Simulation summary

| Crystal | Symmetry | Functional | Remark | Calculated band gap [eV] |
|---|---|---|---|---|
| Y6IrI10 | P-1 | HSE06 | - | 0.55 |
| Ba3 S1 Te2 | Immm, #71 | HSE06 | - | 2.30 |
| Ca1 Cl6 Na1 Tl1 | P-31c, #163 | HSE06 | - | 3.66 |
| Hg1 Pd1 S2 | C2/c, #15 | HSE06 | - | 1.90 |
| Ca2 Cs1 F7 Na2 | I4/mmm, #139 | r2SCAN | - | 7.46 |
| Ag2 Al2 S1 Te3 | C2, #5 | GW (G₀W₀@r2SCAN) | - | 2.44 |
| Ag2 S3 Se1 Y2 | Cm, #8 | HSE06 | - | 2.02 |
| Rb1 Se2 Sm1 | R-3m, #166 | HSE06 | 4f levels left out | 2.65 |